First-principles data

1. rearranged form of fluorinated β-Ga2O3(010), with terminal F and bridging F, after adsorbing 2.9 HF per nm², removal of one surface atom as GaF3(g), 1.37 nm² cell: rev-vdW-DF2//r²SCAN+rVV10 (remark: not checked against measurements; a rebuilt layer, which a real surface needn't reach; an upper bound) removal energy of the most easily removed site found, with surface species providing any ligands 3.13 eV
2. InP(110) + 8.2 H/nm² (adsorbed on the bare surface), removal of one surface atom as PH3(g), 1.47 nm² cell: HSE06//r²SCAN+rVV10 (remark: not checked against measurements; an upper bound) removal energy of the most easily removed site found, with surface species providing any ligands 1.34 eV
3. clean Ag(111), removal of one surface atom as Ag(g), 0.86 nm² cell: RPBE//r²SCAN+rVV10 (remark: not checked against measurements; an upper bound) removal energy of the most easily removed site found, with surface species providing any ligands 2.57 eV
4. initially unpassivated molybdenum (110) surface with hydrogen adsorbed to an areal density of 7.2 atoms/nm², removal of one surface atom as Mo(g), 0.84 nm² cell: RPBE//r²SCAN+rVV10 (remark: not checked against measurements; an upper bound) removal energy of the most easily removed site found, with surface species providing any ligands 7.10 eV